{"formula": "InGaZnO4 in the amorphous phase", "case": "In atom (bonded to 5 O at 2.01 to 2.18 Å), undefected host, quenched structure no. 1", "xc": "DFT (r2SCAN)", "remark": "such values missed their lab check, which had only other elements; a learned potential made the glass", "indium-115 quadrupolar coupling C_Q [MHz]": -188, "electric field gradient asymmetry parameter": 0.79}
{"formula": "α-cristobalite SiO2(101) with 4.9 single silanols per nm²", "case": "band of the O-H stretch of weakly hydrogen-bonded OH bonded to Si (one mode per cell) at the reacting site after the step O-H* + Hf(OMe)4 → O-Hf(OMe)3* + MeOH, 1.6 nm² cell", "xc": "DFT (PBEsol)", "remark": "such values missed their lab check in r2SCAN+rVV10; the product may have lower forms", "ω_harm [cm⁻¹]": 3574}
{"formula": "single gas-phase pair of neutral I and Au atoms", "case": "for the lowest-energy unrestricted determinant found", "xc": "scalar-relativistic ωB97M-V", "remark": "unlike r2SCAN's", "net unpaired electron count at an internuclear distance of 0.6 Å": 2, "net unpaired electron count at an internuclear distance of 0.7 Å": 2, "net unpaired electron count at an internuclear distance of 0.9 Å": 2}
{"formula": "gas-phase dissociative ionization e⁻ + Htfac → tfac⁺ (rearranged) + H + 2 e⁻", "case": "parent molecule: trifluoroacetylacetone (enol), tfac: the neutral radical of the trifluoroacetylacetonato ligand", "xc": "r2SCAN-D4//ωB97X-D3(BJ)", "thermochemical reaction threshold ΔE(0 K) [eV]": 12.94}
{"formula": "gas-phase dissociative electron attachment e⁻ + SnF4(PMe3) → SnF3(PMe3) + F⁻", "xc": "B2GP-PLYP-D3(BJ)//ωB97X-D3(BJ)", "remark": "not checked against measurements", "thermochemical reaction threshold ΔE(0 K) [eV]": 1.52}
{"formula": "rutile TiO2 with 2 Ti replaced by Al and 1 oxygen vacancy in a supercell of 8 formula units", "case": "most stable configuration found, (110)-oriented film coherently strained on IrO2, Cm symmetry, ideal rutile axes with a ≤ b", "xc": "PBEsol on r2SCAN+rVV10 geometries", "remark": "not checked against measurements", "⟨Z*aa⟩ of Al [e]": 3.50, "average Al Born charge Z* parallel to b [e]": 3.50, "Born effective charge along c averaged over all Al ions [e]": 3.52, "⟨Z*aa⟩ of Ti [e]": 5.28, "average Ti Born charge Z* parallel to b [e]": 5.28, "Born effective charge along c averaged over all Ti ions [e]": 5.70}
{"formula": "a-In–Ga–Zn–O with cation ratio In:Ga:Zn = 1:3:6", "case": "O atom (bonded to 1 In, 1 Ga and 2 Zn; 3.99 Å from the defect) at interstitial H (charge +1; as a hydroxyl; nearest metals Zn at 2.4 Å, Zn at 2.5 Å, Zn at 2.7 Å, Ga at 2.9 Å and In at 2.9 Å)", "xc": "HSE06 on r2SCAN geometries", "remark": "such values missed their lab check; a learned potential made the glass", "NQCC C_Q for ¹⁷O [MHz]": -3.36}
{"formula": "single Ir adatom at an A-type step on Ir(111) with 50% Al in the edge row, at every other site", "xc": "transition-state theory on r2SCAN+rVV10", "remark": "this method missed its lab check on barriers; the adatom is metastable, as it's lower once it enters or rearranges the surface; the added element's arrangement is assumed; the prefactor is assumed, and may be tenfold off; only a scale, as the barrier is under 3 kT", "rate constant k(400 °C) per path for descent of the step by the exchange mechanism [s⁻¹]": 2.2e+11}